DFT results

Formula & Symmetry & System & Functional & Remark & Transition level (+2/0) above E$_v$ [eV] & Transition level (+2/0) below E$_c$ [eV] & Acceptor level (0/-1) above E$_v$ [eV] & Acceptor level (0/-1) below E$_c$ [eV] & Double acceptor level (-1/-2) above E$_v$ [eV] & Double acceptor level (-1/-2) below E$_c$ [eV] \\
\hline
NbGaBa$_2$O$_6$ & #225 & vanadium replacing Nb & DFT-HSE06 & further charges may be stable & 1.00 & 3.81 & 2.26 & 2.55 & 3.07 & 1.74 \\